| Compound | System | Functional | Remark | Result |
|---|---|---|---|---|
| bare Si(100) p(2×2) surface with tilted dimers | N atom (bonded to H, C and Si, and to Si of the surface) of intact adsorbed SiH2(NHtBu)2, coverage 0.42 per nm² | r²SCAN+rVV10 | at best metastable, as a reacted form is lower | bond length N-H 1.03 Å; bond length N-C 1.55 Å; bond length N-Si 1.86 Å; bond length N-Si (to the surface) 1.96 Å; height above the adsorbate-free surface's top heavy atom 1.5 Å |
| clean GaN(10$\bar{1}$0) | surface N atom (bonded to H and 3 Ga; level with the adsorbate-free surface's top heavy atom) beside reacted H2O (split into OH (on Ga) and H (on N)), coverage 1.01 per nm² | r²SCAN+rVV10 | other products may be lower | bond length N-H 1.02 Å; shortest bond length N-Ga 1.94 Å; longest bond length N-Ga 1.95 Å |
| amorphous HfO$_{2}$ bearing 6.7 fluorine atoms per square nanometer | N atom (bonded to H and 2 Si, and to Hf of the surface) of intact adsorbed SiMe3(NHSiMe3), coverage 0.84 per nm² | r²SCAN+rVV10 | one small patch, and a learned potential made the glass; the surface is metastable, as it has a lower form | bond length N-H 1.03 Å; shortest bond length N-Si 1.81 Å; longest bond length N-Si 1.83 Å; bond length N-Hf (to the surface) 2.42 Å; height above the adsorbate-free surface's top heavy atom -0.2 Å |
| clean β-Si$_{3}$N$_{4}$(10$\bar{1}$0) surface | N atom (bonded to H and 2 C, and to Si of the surface) of intact adsorbed HNMe2, coverage 0.76 per nm² | r²SCAN+rVV10 | a bond of the surface opens | bond length N-H 1.02 Å; shortest bond length N-C 1.49 Å; longest bond length N-C 1.50 Å; bond length N-Si (to the surface) 1.88 Å; height above the adsorbate-free surface's top heavy atom 2.1 Å |